{"compound": "SiH₃SiH₂ on Ni-terminated δ-Ni₂Si(100) (b < a < c setting) with 5.7 CO nm⁻² preadsorbed", "system": "simulation cell of 1.05 nm² in the surface plane", "method": "r2SCAN+rVV10//rev-vdW-DF2", "remark": "the same calculation in rev-vdW-DF2 missed its lab check on clean surfaces; the layer rearranges into a higher form than its reference, and a lower one may exist; a bond is so stretched that an adsorbate may be little more than its pieces", "change in adsorption energy from the clean surface (positive if weaker) [eV]": 1.47}
{"compound": "hydroxylated (1̄11)-oriented monoclinic ZrO₂ with 4.5 bridging OH nm⁻², plus 3.0 adsorbed HCl nm⁻²", "system": "lateral cell area of 1.33 nm²", "method": "RPBE//r2SCAN+rVV10", "remark": "a rebuilt layer, which a real surface needn't reach", "shift of the vacuum level from the unmodified surface (against the potential deep in the slab) [eV]": 1.04}
{"compound": "aqueous-phase [NbO(C₃H₂O₄)(C₃H₃O₄)(H₂O)₂]", "system": "distorted pentagonal bipyramidal, singlet, ligand bound by 4 carboxyl O, protonated at carboxyl O; ligand, in any protonation state: malonate", "method": "ωB97M-V/SMD//B3LYP-D4 with no outer waters", "intrinsic atomic orbital charge on Nb [e]": 1.82, "intrinsic atomic orbital charge on the C3H2O4 ligand [e]": -1.14, "intrinsic atomic orbital charge on the C3H3O4 ligand [e]": -0.41, "mean intrinsic atomic orbital charge per water ligand [e]": 0.15, "intrinsic atomic orbital charge on the oxo ligand [e]": -0.58, "intrinsic atomic orbital charge on the most positive H [e]": 0.447}
{"compound": "amorphous ternary oxide containing gallium and zinc in a mole ratio of 2 to 1", "system": "O atom (neighbours Ga at 1.81 Å (which has 4 O), Ga at 1.85 Å (4 O), Zn at 2.00 Å (4 O)), pristine, quenched model 7, 1 eV broadening, energies calibrated against the measured ZnO peak", "method": "r2SCAN with half a core hole", "remark": "such values missed their lab check; a learned potential made the glass", "onset of the O K-edge absorption (where the cross-section reaches 0.25 Mb) [eV]": 532.72, "centroid of the O K-edge absorption (over 528 to 548 eV) [eV]": 539.23, "peak energy of the O K-edge absorption (1st of 3 peaks) [eV]": 535.4, "peak energy of the O K-edge absorption (2nd of 3 peaks) [eV]": 539.8, "peak energy of the O K-edge absorption (3rd of 3 peaks) [eV]": 545.5}
{"compound": "GaN", "space_group": "F4̄3m, No. 216", "system": "tensile loading in the [110] direction, uniaxial stress state", "method": "r2SCAN", "remark": "this method missed its lab check", "ideal tensile strength (first peak of the true stress) [GPa]": 35.0, "ratio of the ideal strength to the Young's modulus": 0.119}
{"compound": "gaseous Pd(OH)(dmap)", "system": "name: (1-dimethylamino-2-propoxo)(hydroxo)palladium", "method": "PBE0-D3(BJ)//ωB97X-D3(BJ)", "remark": "not checked against measurements", "vertical ionization energy [eV]": 7.67, "vertical electron affinity [eV]": 0.81, "adiabatic electron affinity [eV]": 1.43, "anion vertical detachment energy [eV]": 1.92}
{"compound": "single Si atom adsorbed on clean NiAl(110)", "method": "rev-vdW-DF2", "remark": "the same calculation in r2SCAN+rVV10 missed its lab check on barriers", "hopping diffusion barrier in the easiest direction [eV]": 0.468, "hopping diffusion barrier in the second easiest direction [eV]": 0.627}
{"compound": "amorphous ternary oxide containing gallium and zinc in a mole ratio of 5 to 1", "system": "O atom (bonded to 1 Ga and 2 Zn; to 2 Ga and 2 Zn without the defect; 2.59 Å from the defect) at an O vacancy with one H 3.9 Å away (charge -1; as H on metal; the missing O was bonded to 2 Ga and 2 Zn; the metals nearest to the vacant site are Ga at 1.4 Å, Ga at 1.7 Å, Ga at 2.1 Å, Ga at 3.0 Å and Ga at 3.6 Å)", "method": "LAK on r2SCAN geometries", "remark": "such values missed their lab check; a learned potential made the glass; metals trap two of the electrons", "quadrupole coupling C_Q of ¹⁷O [MHz]": 4.77}
{"compound": "alpha-Al₂O₃", "system": "Ta interstitial (Taᵢ), charge +2, spin 1/2, about Ci symmetry, nucleus: Al with 6 O at 1.82 to 2.02 Å, 3.71 Å from the atom with the most spin, mean of 4 alike", "method": "PBEsol on HSE06 geometries", "remark": "this charge is never the stable one; the isotropic part lacks core polarization", "isotropic ²⁷Al hyperfine coupling a [MHz]": 12.0, "axial ²⁷Al hyperfine coupling b (A∥ = a + 2b) [MHz]": 0.82}
{"compound": "Ta₂O₅ (amorphous)", "system": "reaction Ta-O + H2S → Ta-SH + H-O of one molecule with one Ta-O bond, for one 1.84 Å Ta–O bond chosen for its low-energy transition state, attacked Ta coordinated by 6 O, leaving O by 2 Ta, Ta–O–Ta angle 141°", "method": "PBE0-D3(BJ) on r2SCAN+rVV10 geometries", "remark": "a learned potential made the glass; the attacked bond doesn't fully break; a higher saddle may lie on the way", "calculated gap of the cell at Γ (at the transition state) [eV]": 4.16}
{"compound": "amorphous In-Ga-Zn oxide (In:Ga:Zn = 1:1:4)", "system": "O atom (bonded to 3 In and 1 Zn; 3.16 Å from the defect) at an O vacancy with one H 4.2 Å away (charge -1; as H on metal; the missing O was bonded to 4 Zn; the metals nearest to the vacant site are Zn at 1.5 Å, Zn at 1.7 Å, In at 2.1 Å, Zn at 2.7 Å and Zn at 3.3 Å)", "method": "HSE06 on r2SCAN geometries", "remark": "such values missed their lab check; a learned potential made the glass; it may ionize in a larger cell; metals trap two of the electrons, and in HSE06 such forms are almost never as stable as charge +1", "quadrupole coupling C_Q of ¹⁷O [MHz]": 2.62}
{"compound": "2H-WS₂", "system": "C–Mo complex (C_S–Mo_W), 2H polytype, at the measured lattice, charge 0, Cs symmetry, local vibrational mode: the 2nd highest of 5", "method": "RPBE", "harmonic wavenumber [cm-1]": 633}
{"compound": "amorphous InGaZnO_x (In/Ga/Zn molar ratio 10/1/1)", "system": "O atom (bonded to 3 In and 1 Ga; 2.38 Å from the defect) at interstitial H (charge -1; as a hydroxyl; nearest metals In at 2.5 Å, In at 2.6 Å, In at 2.7 Å, In at 2.7 Å and In at 3.0 Å)", "method": "r2SCAN", "remark": "not checked against measurements; a learned potential made the glass; it may ionize in a larger cell; metals trap two of the electrons, and in HSE06 such forms are almost never as stable as charge +1; includes a lasting rearrangement of the glass; without the cell's charged background, about 0.2 eV higher per unit of positive charge; with the core hole its sign may differ", "initial-state O 1s binding-energy shift (relative to its element's mean in the defect-free film) [eV]": 0.22, "initial-state O 1s binding-energy shift (relative to the same atom without the defect) [eV]": 0.16}
{"compound": "amorphous ternary oxide containing indium and zinc in a mole ratio of 5 to 1", "system": "In atom (bonded to 6 O; 3.26 Å from the defect) at interstitial H (charge -1; as a hydroxyl; nearest metals Zn at 2.5 Å, In at 2.6 Å, In at 2.9 Å, In at 2.9 Å and In at 3.0 Å)", "method": "LAK on r2SCAN geometries", "remark": "such values missed their lab check, which had only other elements; a learned potential made the glass; it may ionize in a larger cell; metals trap two of the electrons, and in HSE06 such forms are almost never as stable as charge +1", "quadrupole coupling C_Q of ¹¹⁵In [MHz]": -291}
{"compound": "MoCl₄ adsorbed on Si-terminated tetragonal MoSi₂(112) precovered with 6.5 CH₃ per nm²", "system": "simulation cell of 1.24 nm² in the surface plane", "method": "rev-vdW-DF2", "remark": "this method missed its lab check on clean surfaces; the surface itself rearranges; the layer rearranges into a higher form than its reference, and a lower one may exist; it may split as it lands; the layer has a lower arrangement that the search missed; may include a further rebuilding of the surface", "change in adsorption energy from the clean surface (positive if weaker) [eV]": 1.88}
{"compound": "α-quartz SiO₂(101̄0) with 7.6 vicinal silanols per nm²", "system": "etch step (*O)Si(OH)3 + H2O(g) → *OH + Si(OH)4(g) (H2O breaking the last Si-O back bond; once the site has reacted with 2 H2O), periodic slab with a lateral area of 1.31 nm²", "method": "HSE06-D3(BJ)//r2SCAN+rVV10 with a CCSD(T) cluster correction", "remark": "not checked against measurements", "adsorption energy before reaction (negative if bound) [eV]": -0.74, "reaction energy (from the separated reactants to the separated products) [eV]": 0.84, "reaction energy (from the separated reactants to the adsorbed products, before desorption) [eV]": -0.16, "desorption energy of the gaseous product [eV]": 1.01}
{"compound": "(111) face of bare silver", "system": "ordered monolayer of the amine C4H11N (R-NH2 → RNH2*, R = butyl), 4.63 molecules/nm², 1 per cell", "method": "BEEF-vdW on rev-vdW-DF2 geometries", "remark": "not checked against measurements", "reaction energy per molecule (from the uncoated surface and the gas, negative if favourable) [eV]": -0.44, "work function of the uncoated surface [eV]": 4.64}
{"compound": "oxygen interstitial near the heterointerface of an amorphous HfO₂ film on amorphous Al₂O₃", "system": "0.1 Å into the amorphous Al2O3 from interface 2, bonded to 1 Al + 2 Hf + 1 O at charge 0, bonded to 1 Al + 2 Hf at charge -2, Fermi level at the VBM of amorphous HfO2, against O2 molecules", "method": "HISS", "remark": "one site in one model; not converged with the cell's size; not checked against measurements", "formation energy (charge 0) [eV]": 0.87, "formation energy (charge -1) [eV]": 3.41}
{"compound": "rutile TiO₂", "system": "Hg dopant on a Ti site (Hg_Ti), -1 charge state, S = 1/2, near-Ci symmetry", "method": "PBEsol on HSE06 geometries", "remark": "this charge is never the stable one", "net spin on all the Hg atoms [electrons]": 0.22, "net spin on all the O atoms [electrons]": 0.76, "net spin on all the Ti atoms [electrons]": 0.02}
{"compound": "ZrHfO₄", "space_group": "Pc, No. 7", "system": "W–O complex (W_Hf–Oᵢ), polar orthorhombic phase, Hf and Zr in alternate (001) planes, charge -1, spin 1/2, about C1 symmetry, nucleus: O with 1 W at 2.10 Å, 2 Zr at 2.22 to 2.38 Å and 1 Hf at 2.31 Å, 2.1 Å from the atom with the most spin", "method": "r2SCAN on HSE06 geometries", "net spin on the atom (in its Voronoi cell) [electrons]": 0.045}
{"compound": "SiO2 on the polar faces of GaN", "system": "O atom (bonded to 1 H at 0.97 Å, 1 Si at 1.69 Å and 1 Ga at 1.95 Å; bonded to the added H; 2.9 Å into the amorphous SiO2 from the interface at the N face (000-1) of GaN) at interstitial H (charge +1; 3.4 Å into the amorphous SiO2 from the interface at the N face (000-1) of GaN) in a stack", "method": "r2SCAN ΔSCF on HSE06 geometries", "remark": "atoms' shifts narrowly missed their lab check; one small model of the interface", "core-level O 1s binding-energy shift (relative to the same atom without the defect) [eV]": 3.82}
{"compound": "adsorbate-free Pt(111)", "system": "reaction F* + SiF3* → SiF4 (ligand's removal by a reducing agent's fragment; following SiF4 → SiF3* + F*; the grafted Si is bonded to one Pt of the surface), 1.07 nm² slab cell", "method": "r2SCAN+rVV10", "remark": "not checked against measurements; its electronic state is in doubt", "activation barrier [eV]": 0.13, "reverse barrier (from the adsorbed products) [eV]": 0.10}
{"compound": "amorphous ternary oxide containing indium and gallium in a mole ratio of 3 to 1", "system": "Ga atom (bonded to 4 O; 2.30 Å from the defect) at an O vacancy (charge +2; the missing O was bonded to 2 In and 2 Ga; nearest metals Ga at 2.3 Å, In at 2.3 Å, Ga at 2.4 Å, In at 2.6 Å and Ga at 3.4 Å)", "method": "LAK on r2SCAN geometries", "remark": "such values missed their lab check; a learned potential made the glass; includes a lasting rearrangement of the glass", "quadrupole coupling C_Q of ⁷¹Ga [MHz]": 28.6}
{"compound": "*CH₃CH₂OH → *CH₂CH₂OH + *H on CH₃*-precovered Ru(0001), 5.9 CH₃* nm⁻²", "system": "simulation cell of 1.02 nm² in the surface plane", "method": "r2SCAN+rVV10//rev-vdW-DF2", "remark": "not checked against measurements", "reaction energy (each species adsorbed separately) [eV]": -0.27}